DFT results

The (10-10) surface of hexagonal SnP<sub>2</sub>O<sub>7</sub> (tin(IV) pyrophosphate) in P6<sub>3</sub>/m was studied in r2SCAN+rVV10, where its semilocal ionisation energy equals 8.76 eV and its semilocal electron affinity equals 3.60 eV.

Within r2SCAN+rVV10, the (001) surface of Ag2BeO4 in P4/nmm (remark: about 0.8 eV less on a face of like energy) is found to have a semilocal ionisation energy of 8.15 eV and a semilocal electron affinity of 7.21 eV.

The (10-10) surface of hexagonal LaO(NO<sub>3</sub>) (lanthanum oxynitrate) in P-62m was studied in DFT (r2SCAN), where its semilocal ionisation energy equals 6.92 eV and its semilocal electron affinity equals 4.69 eV.

Within r2SCAN+rVV10, the (100) surface of monoclinic W<sub>3</sub>O<sub>8</sub>(SO<sub>4</sub>) in P2<sub>1</sub>/c is found to have a semilocal ionisation energy of 9.63 eV and a semilocal electron affinity of 8.04 eV.

The (001) surface of K2LiCuTe2 in P-4m2 was studied in r2SCAN+rVV10, where its semilocal ionisation energy equals 2.29 eV and its semilocal electron affinity equals 0.61 eV.

Within r2SCAN+rVV10, the (100) surface of cubic ZnSnF<sub>6</sub> (zinc hexafluorostannate) in Fm-3m (remark: the crystal distorts in a learned potential) is found to have a semilocal ionisation energy of 10.32 eV and a semilocal electron affinity of 5.98 eV.

The (112) surface of LiZnGaAs2 in P-4m2 (against: TiO2) was studied in r2SCAN+rVV10 (remark: about 0.5 eV less on a face of like energy), where its semilocal ionisation energy equals 4.30 eV and its semilocal electron affinity equals 3.62 eV.

Within DFT (r2SCAN), a monoclinic Cd<sub>2</sub>SbBr<sub>2</sub>(10-2) slab in P2<sub>1</sub> (against: TiO2) is found to have a semilocal ionisation energy of 5.41 eV and a semilocal electron affinity of 4.03 eV.

a rhombohedral Ta<sub>4</sub>Mo<sub>2</sub>Re<sub>2</sub>O<sub>23</sub>(0001) slab in R32 was studied in r2SCAN+rVV10, where its semilocal ionisation energy equals 9.09 eV and its semilocal electron affinity equals 7.12 eV.

The (001) surface of Ti2V2O9 in C2/m was studied in r2SCAN+rVV10, where its semilocal ionisation energy equals 9.21 eV and its semilocal electron affinity equals 7.11 eV.

Within r2SCAN+rVV10, a monoclinic NbReO<sub>6</sub>(001) slab in P2<sub>1</sub>/m is found to have a semilocal ionisation energy of 7.65 eV and a semilocal electron affinity of 6.32 eV.

a tetragonal NaLiHgSiS<sub>4</sub>(001) slab in I-4 was studied in r2SCAN+rVV10 (remark: from the mean of two faces 1.4 eV apart; about 0.5 eV more on a face of like energy), where its semilocal ionisation energy equals 5.82 eV and its semilocal electron affinity equals 3.23 eV.